At the r2SCAN+rVV10 level, Bi on Se's site in Ge4SeS3 in P-1 (an ordered alloy) shows a Bader charge of the Bi atom (defect charge 0) of 0.03 e and a Bader charge of the Bi atom (defect charge -1) of -0.10 e.